Calculated properties

According to hybrid DFT (HSE06), Au4Cu3Li (I4/mmm) has a density of states within about 0.2 eV of the Fermi level of 0.196 states/eV per atom.
According to WC, MnFe (C2/m) has a volume of 10.1 Å³/atom.
According to DFT (r2SCAN), In2Ga4AlAs7 (R3m) has an energy of formation of -0.44 eV/atom.
At the PET-OMat-S (machine-learned potential) level, Ag2SnS2Te (Imm2) shows a shear modulus (Hill average) of 12.48 GPa, a Young's modulus (Hill average) of 34.07 GPa, a Poisson's ratio (Hill average) of 0.365, a longitudinal speed of sound in a polycrystal of 3.354 km/s, a transverse speed of sound in a polycrystal of 1.546 km/s and an elastic Debye temperature of 171.0 K.
At the vdW-DF-cx level, Ca6SO2Cl6 (P-31m) shows a mean electron mass of 0.81 m_e.
According to SevenNet-0 (machine-learned potential), AgFe2SbTe4 (Aem2) has a volume of 31.3 Å³/atom.
According to rev-vdW-DF2, Al3B3N4Sb2 (P3m1) has a calculated band gap of 0.00 eV.
According to HSE12s, Sc3Au2In (P4/mmm) has a density of states within about 0.2 eV of the Fermi level of 0.448 states/eV per atom.
According to vdW-DF2, AuNi2IO6 (R3) (remark: doubtful: the cells may be in different spin or electronic states, so their differences needn't come from the stated change) has a largest spin moment on one atom of 1.320 μB.
At the MACE-MPA-0 (machine-learned potential) level, HfSnMo2O10 (P-1) shows a lowest optical phonon at the zone centre (negative if imaginary) of 44.87 cm⁻¹.
According to HSE06+D3(BJ), C2As2F12N2Te4 (P21/c) (P = 1 GPa) (remark: doubtful) has a hole mass (harmonic mean over directions) of 3.443 m_e.
According to rVV10, ordered Al0.25Ga0.75SCl (Cm) has a mean electron mass of 0.37 m_e.
At the MS0 level, CuAl8 (I4/mmm) (on the lattice of NbAl8) shows a density of states within about 0.2 eV of the Fermi level of 0.334 states/eV per atom.
At the RPA@PBEsol level, CoNi4Ag3 (Cmmm) (remark: doubtful: it includes the strain energy of another functional's geometry) shows an energy of formation of 0.24 eV/atom.
At the PET-OMAD-S (machine-learned potential) level, La4As2SbBi (P2/m) (-1.2% axial strain in the [100] direction) shows an energy relative to the unstrained cell of 0.330 meV/atom and a uniaxial stress, positive in tension of -0.270 GPa.
According to optB88-vdW, Ti4CdSb (P-6m2) (remark: doubtful: it includes the strain energy of another functional's geometry) has an energy of formation of -0.20 eV/atom.